Computed values

When Cu2Sb-type AlGeMn ([100] axis strained uniaxially by -1%) is calculated with TASK, the net moment is 0.98 μB per atom. Experiment gives unstrained AlGeMn (Cu2Sb type, P4/nmm) a saturation moment per atom of 0.567 μB.

When H6NaPrRu (P4/nmm) is calculated with r2SCAN+SOC, the net moment is 0.22 μB per atom.